DFT results

Sc2Se3 (space group P2_1/m, #11) by r2SCAN + spin-orbit coupling -> electronic band gap at the r2SCAN+SOC level 1.14 eV; vs experiment: Sc2Se3 (Fddd): band gap 2.13 eV
HgCdS2 (space group Pnma, #62) by r2SCAN + spin-orbit coupling -> electronic band gap at the r2SCAN+SOC level 0.39 eV